DFT results

compound & space group & method & result \\
\hline
Nb$_{4}$GaB & No. 124 & DFT-r2SCAN & elongation of the Wulff polyhedron 1; flatness of the Wulff polyhedron 1.019; largest {hkl} Wulff area fraction 23 %; weighted surface energy of the Wulff shape 2.60 J/m2; E$_{f}$ of a 5 nm nanoparticle -0.155 eV atom⁻¹; ECS sphericity 0.98 \\
SnGe2As3 & C2/m & r2SCAN+rVV10 & elongation of the Wulff polyhedron 1.12; flatness of the Wulff polyhedron 3.92; largest {hkl} Wulff area fraction 63 %; weighted surface energy of the Wulff shape 0.355 J/m2; E$_{f}$ of a 5 nm nanoparticle 0.063 eV atom⁻¹; ECS sphericity 0.66 \\
L10 MnPd & No. 123 & DFT-r2SCAN & elongation of the Wulff polyhedron 1.052; flatness of the Wulff polyhedron 1; weighted surface energy of the Wulff shape 1.66 J/m2; E$_{f}$ of a 5 nm nanoparticle -0.347 eV atom⁻¹; ECS sphericity 0.93 \\
BaTi(AsO4)2 & C2/m & r2SCAN+rVV10 & elongation of the Wulff polyhedron 1.14; flatness of the Wulff polyhedron 1.263; largest {hkl} Wulff area fraction 47 %; weighted surface energy of the Wulff shape 0.79 J/m2; E$_{f}$ of a 5 nm nanoparticle -2.235 eV atom⁻¹; ECS sphericity 0.89 \\
YPdIn$_{5}$ & No. 123 & DFT-r2SCAN & elongation of the Wulff polyhedron 1; flatness of the Wulff polyhedron 1.002; weighted surface energy of the Wulff shape 0.72 J/m2; E$_{f}$ of a 5 nm nanoparticle -0.375 eV atom⁻¹; ECS sphericity 0.93 \\
Hf$_{3}$N$_{2}$ & No. 186 & r2SCAN+rVV10 & elongation of the Wulff polyhedron 1.13; flatness of the Wulff polyhedron 1; largest {hkl} Wulff area fraction 41 %; weighted surface energy of the Wulff shape 2.468 J/m2; E$_{f}$ of a 5 nm nanoparticle -1.365 eV atom⁻¹; ECS sphericity 0.95 \\
HfTiN2 & P4/mmm & DFT-r2SCAN & elongation of the Wulff polyhedron 1.05; flatness of the Wulff polyhedron 1; largest {hkl} Wulff area fraction 67 %; weighted surface energy of the Wulff shape 1.583 J/m2; E$_{f}$ of a 5 nm nanoparticle -1.728 eV atom⁻¹; ECS sphericity 0.81 \\
Ba3Y4O9 & R32 & DFT-r2SCAN & elongation of the Wulff polyhedron 1.052; flatness of the Wulff polyhedron 1; largest {hkl} Wulff area fraction 49 %; weighted surface energy of the Wulff shape 0.95 J/m2; E$_{f}$ of a 5 nm nanoparticle -3.326 eV atom⁻¹; ECS sphericity 0.92 \\
Sc$_{2}$Mo$_{3}$Ge$_{4}$ & No. 62 & DFT-r2SCAN & elongation of the Wulff polyhedron 1.02; flatness of the Wulff polyhedron 1.011; largest {hkl} Wulff area fraction 20 %; weighted surface energy of the Wulff shape 1.75 J/m2; E$_{f}$ of a 5 nm nanoparticle -0.347 eV atom⁻¹; ECS sphericity 0.96 \\
TbBr & R-3m & r2SCAN+rVV10 & elongation of the Wulff polyhedron 1; flatness of the Wulff polyhedron 4.63; largest {hkl} Wulff area fraction 70 %; weighted surface energy of the Wulff shape 0.27 J/m2; E$_{f}$ of a 5 nm nanoparticle -1.367 eV atom⁻¹; ECS sphericity 0.65 \\
La$_{2}$NiGaSi$_{2}$ & No. 44 & DFT-r2SCAN & elongation of the Wulff polyhedron 1.14; flatness of the Wulff polyhedron 1.029; weighted surface energy of the Wulff shape 1.12 J/m2; E$_{f}$ of a 5 nm nanoparticle -0.596 eV atom⁻¹; ECS sphericity 0.93 \\
ZrNbC$_{2}$ & No. 166 & DFT-r2SCAN & elongation of the Wulff polyhedron 1; flatness of the Wulff polyhedron 1; largest {hkl} Wulff area fraction 100 %; weighted surface energy of the Wulff shape 1.582 J/m2; E$_{f}$ of a 5 nm nanoparticle -0.667 eV atom⁻¹; ECS sphericity 0.81 \\